Computed values

Au3 Bi1 (space group Pmmn), (100) surface plane, 7.0 Å thick by GGA-PBE => work function 4.53 eV
gold (Au), (111)-oriented slab, thickness ≈ 7 Å by revPBE => work function 5.11 eV